{"compound": "monoclinic Rb₂Ba₂CeO₅", "space_group": "C2", "method": "r²SCAN", "r2SCAN electronic dielectric constant": 3.74}
{"compound": "orthorhombic Na₂NiSe₂", "space_group": "Cmc2₁", "method": "r²SCAN", "r2SCAN electronic dielectric constant": 7.22}